When the conversion of H3PO4 and Hf(OH)3(NHHfF3) to P(O)(OH)2(OHfF3) and Hf(OH)3(NH2) in an aqueous medium (undissociated solutes at 1 mol L⁻¹ in pure water, no explicit solvent molecules) is calculated with LC-ωPBE-D3(BJ)/SMD//B3LYP-D4 (remark: checked against only a few measurements), the ΔG of reaction (25 °C) is -71.2 kJ/mol. When a surface O atom (bonded to Si, and to Ti of the adsorbate; 0.5 Å below the adsorbate-free surface's top heavy atom; one of 2 alike) beside the adsorbed product of the step O-H* + O-TiBr3* → (O)2TiBr2* + HBr (earlier: TiBr4 binds at O-H and loses Br as HBr) on amorphous SiO2 surface with OH at an areal density of 4.1 nm⁻² (adsorbate coverage of 0.69 per nm²) is calculated with r2SCAN on r2SCAN+rVV10 geometries (remark: one small patch, and a learned potential made the glass; the surface is metastable, as it has a lower form; the product may have lower forms), the Bader atomic charge q(O) in the electronic ground state is -1.34 e, the final-state Bader charge of O, including the core-hole charge is -0.80 e and the peak-to-peak variation of the initial-state oxygen 1s shift among like atoms is 0.07 eV. We ran r2SCAN+rVV10 on HfO2 in the polar orthorhombic Pca2_1 structure with Al replacing 3.12% and Sc replacing 3.12% of the cations, charge-balanced by vacancies on 1.56% of the O sites (stress-free, Hf30AlScO63 SQS supercell, one configuration) (remark: not checked against measurements) and found that its Hill bulk modulus, BH is 214 GPa and its arithmetic mean of the Voigt and Reuss shear moduli is 111 GPa. We ran r2SCAN+rVV10//rev-vdW-DF2 on the reaction Hf(HCl)Cp2NCl* → HfCp2NCl* + HCl* on Hf/N-terminated HfN(100) (remark: the same calculation in rev-vdW-DF2 missed its lab check; a reactant or product has no intact minimum) and found that its activation energy (Ea) relative to the adsorbed reactant state is 0.01 eV.